Q: What does HSE06 hybrid DFT give for LuHOSe in P2_1/m, monoclinic?
A: The formation energy per atom is -2.09 eV/atom.

Task: estimate the r2SCAN+rVV10 result for ordered BeZn0.5Cd0.5Si2P4 in C2, monoclinic (remark: doubtful: it includes the strain energy of another functional's geometry).
Answer: formation energy per atom -0.27 eV/atom

Q: What does DFT (PBEsol) give for SiGe in Pnnm?
A: The formation energy per atom is 0.02 eV/atom.

Task: estimate the r2SCAN meta-GGA result for Rh7Al3 in C2/m, monoclinic.
Answer: formation energy per atom -0.62 eV/atom

Q: What does DFT (PBEsol) give for FrTlCl3 in Fm-3m, cubic?
A: The formation energy per atom is -1.35 eV/atom.

Q: What does DFT (PBEsol) give for RbAlS2 in C2, monoclinic?
A: The formation energy per atom is -1.30 eV/atom.

Task: estimate the PET-MAD-S 1.6 (machine-learned potential) result for Sc6Si2C in Fm-3m, cubic.
Answer: formation energy per atom -0.59 eV/atom

Q: What does r2SCAN+rVV10 give for BaPdNiZn in R3m, rhombohedral?
A: The formation energy per atom is -0.33 eV/atom.

Task: estimate the PET-OMat-S (machine-learned potential) result for AuNi3Sn3 in Cm.
Answer: formation energy per atom -0.18 eV/atom

Task: estimate the r2SCAN+D3(BJ) result for Sr6LiMgIn4 in C2/m, monoclinic.
Answer: formation energy per atom -0.40 eV/atom

Task: estimate the MACE-MPA-0 (machine-learned potential) result for Sr2PtAl in R3m, rhombohedral.
Answer: formation energy per atom -0.66 eV/atom

Q: What does SevenNet-0 (machine-learned potential) give for AlTaSe2S2 in P-1, triclinic (remark: doubtful: it includes the strain energy of another functional's geometry)?
A: The formation energy per atom is -0.88 eV/atom.

Task: estimate the DFT-LDA result for Ag3ScAl2O6 in C2/m, monoclinic.
Answer: formation energy per atom -2.46 eV/atom

Task: estimate the HSE06 hybrid DFT result for Fe3PtNi3 in I4mm, tetragonal (remark: doubtful: it includes the strain energy of another functional's geometry).
Answer: formation energy per atom -0.22 eV/atom

Q: What does HSE06 hybrid DFT give for ordered Rb0.5Na0.5PbSb0.5As0.5 in Cm, monoclinic?
A: The formation energy per atom is -0.32 eV/atom.

Task: estimate the optPBE-vdW result for ordered Sn0.125Si0.875C in Pmm2, orthorhombic.
Answer: formation energy per atom -0.10 eV/atom